Calculated properties

Compound & Space group & System & Functional & Result \\
\hline
InGaNAs & R3m & - & PBE+D3(BJ) & formation enthalpy -0.07 eV/atom \\
SnCuO2 & P4mm, no. 99 & -1.2% biaxial strain in the (001) plane & rev-vdW-DF2 & V/N 16.1 Å³/atom \\